First-principles data

Compound	System	Functional	Remark	Result
F-terminated amorphous Al2O3 (7.2 F nm⁻²)	surface Al atom (bonded to 2 F and O, and to F of the adsorbate; 0.1 Å above the adsorbate-free surface's top heavy atom) beside reacted SiF4 (split into F3Si (on Al, F and O) and F (on Al)), adsorbed at a surface density of 0.90 × 10¹⁴ per cm²	r2SCAN ΔSCF on r2SCAN+rVV10 geometries	its lab check passed, but had no case like this; one small patch, and a learned potential made the glass; the surface is metastable, as it has a lower form; its calibration, in a metal, may not carry over; other products may be lower	EB(Al 2p3/2) (adsorbate-free surface E_vac = 0, calibrated to one experimental line) 81.07 eV
the transition state of the gas-phase silylation Ta((CH3)3CN)(N(CH3)2)3 + Si2H6 → Ta((CH3)3CN)(N(CH3)2)2(SiH3) + SiH3N(CH3)2	singlet path	ωB97X-D3(BJ)	-	absolute value of the imaginary frequency 215 1/cm; length of the additional Ta-Si bond between the two reactants 2.83 Å; Ta-Si Mayer bond order (extra bond between the reactants) 0.29; length of the additional Ta-H bond between the two reactants 2.46 Å; Ta-H Mayer bond order (extra bond between the reactants) 0.18; Hirshfeld charge of the first reactant fragment 0.15 e